Computed values

4H-carborundum, aluminum replacing silicon neighboring fluorine replacing carbon (Al_Si–F_C), energetically preferred configuration in each charge state; HSE06 (remark: not checked against measurements); Ω_rel at q = 0: 7.0 Å^3; biaxial strain coefficient of the formation energy, (001) plane, tensile strain positive, charge state q = 0: -71 meV/%; strain derivative of the defect formation energy for uniaxial stress along [100] (tensile strain positive), charge state 0, minimum over defect orientations: -74 meV/%; strain derivative of the defect formation energy for uniaxial stress along [100] (tensile strain positive), charge state 0, maximum over defect orientations: 65 meV/%